r2SCAN+rVV10 run on monoclinic C₃H₃N₃O₂ [P2₁/c] finished: N 2p electron count per atom (filled states) = 3.0, mean energy of the filled nitrogen 2p states measured from the valence band edge = -5.27 eV
r2SCAN shifted to the HSE06 gap run on orthorhombic CuZnPu₂O₈ [Cmmm] finished: static index of refraction (electronic only) = 2.61, electronic contribution to the dielectric constant = 6.79, index of refraction at 589 nm = 3.03, optical birefringence (λ → ∞) = 0.681, birefringence at 589 nm = 1.258, photon energy at which the direct absorption coefficient reaches 1 μm⁻¹ = 2.32 eV